DFT (r2SCAN) gives Ta$_{4}$Cr$_{3}$Fe [Pmmm, orthorhombic] a plasma energy of 4.74 eV, a Fermi-surface rms average of v$_{F}$ of 4.54 ×10⁵ m/s, a ρ·λ of 11.1 ×10⁻¹⁶ Ω m², a minimum plasma energy ħω_p of 4.24 eV, a largest principal value of ω$_{p}$ of 5.31 eV and a ρλ along the most favorable axis of 8.75 ×10⁻¹⁶ Ω m². r2SCAN+rVV10 shifted to the HSE06 gap predicts that KGeSe$_{3}$ [P$\bar{1}$, triclinic] has a calculated absorption threshold measured from the band-gap energy of 0.22 eV, a lowest photon energy with direct absorption coefficient α$_{dir}$ ≥ 10 μm⁻¹ of 2.77 eV, an α at 589 nm (direct transitions only) of 0.00 per μm and an ideal solar cell efficiency η (thickness L = 0.5 μm, direct absorption) of 13.6 %. r2SCAN+U gives VOF2 [Cc] an average vanadium spin moment with its induced spin polarisation included of 1 μB. hybrid DFT (HSE06) gives Ta4Pt5Sn5 [I-4] a calculated bandgap of 1.45 eV. DFT (r2SCAN) gives Ni$_{9}$IrGa$_{2}$ [P4/mmm, tetragonal] an unscreened Drude ħω_p of 4.46 eV, a minimum unscreened ħω_p over polarizations of 4.10 eV, a lowest volume plasmon energy E$_{p}$ of 16.35 eV, a plasmonic FOM (−Re ε/Im ε) at 633 nm of 0.49, a solar absorptivity of the opaque material of 31 % and a daylight transmittance of a 10 nm film of 19 %. hybrid DFT (HSE06) gives Ti$_{2}$Ni$_{2}$InBi [I$\bar{4}$2d, tetragonal] a calculated direct band gap of 0.52 eV, a calculated fundamental gap including spin–orbit effects of 0.51 eV and a calculated E$_{g}$^dir (with SOC) of 0.51 eV. DFT (r2SCAN) gives La8RuIn2 [C2/m] a L* value of 82, an a* value of -1, a colour coordinate b* of -1 and a C* value in CIELAB color space of 1. DFT (r2SCAN) gives Ca4AgAu3 [Pmm2] a NN Ag–Au separation of 2.86 Å, a first-neighbor distance r(Au–Au) of 2.91 Å and a NN Ca–Au separation of 3.06 Å. DFT (r2SCAN) predicts that Mn$_{6}$Ga$_{2}$CN [Fm$\bar{3}$m, cubic] has a wavelength at the reflectance minimum of 720 nm and a R$_{min}$ at the reflectivity dip of 49 %. DFT (r2SCAN) predicts that Pd5Sb2 [P63cm] has a plasma energy of 2.04 eV, a Fermi-surface rms average of v$_{F}$ of 3.04 ×10⁵ m/s, a ρ·λ of 38.8 ×10⁻¹⁶ Ω m², a minimum plasma energy ħω_p of 2.00 eV, a largest principal value of ω$_{p}$ of 2.11 eV and a ρλ along the most favorable axis of 34.6 ×10⁻¹⁶ Ω m². DFT (r2SCAN) gives Ag$_{2}$WTe$_{4}$O$_{12}$ [C2/c, monoclinic] an average Bader volume per Ag atom of 18.2 Å³, an average Bader volume per W atom of 9.1 Å³, an average Bader volume per Te atom of 17.2 Å³ and an average Bader volume per O atom of 13.9 Å³. DFT (r2SCAN) predicts that Li2MgIn [Fm-3m] has an unscreened Drude ħω_p of 6.72 eV, a lowest volume plasmon energy E$_{p}$ of 11.19 eV, a solar absorptivity of the opaque material of 30 %, a daylight transmittance of a 10 nm film of 12 % and a mean imaginary dielectric constant ε₂ due to interband transitions at wavelengths of 800 to 2500 nm of 14. hybrid DFT (HSE06) predicts that SrAgCu2F8 [I-4] has a magnitude of the largest Cu magnetic moment within atomic spheres of 0.79 μB and a magnitude of the largest Ag magnetic moment within atomic spheres of 0.62 μB. r2SCAN+U gives NaLiWF$_{6}$ [C2/c, monoclinic] a NN Li–F separation of 1.96 Å, a NN W–F separation of 1.96 Å and a NN Na–F separation of 2.27 Å. DFT (r2SCAN) gives Mg$_{4}$ZnGa$_{3}$ [P4/mmm, tetragonal] a bulk resistivity times mean free path along the axis where the product is largest of 9.66 ×10⁻¹⁶ Ω m². DFT (r2SCAN) predicts that Sc$_{4}$GeSeS$_{2}$ [P2/m, monoclinic] has an average Sc Bader charge of 1.63 e, an average Ge Bader charge of -1.90 e, an average Se Bader charge of -1.45 e and an average S Bader charge of -1.58 e.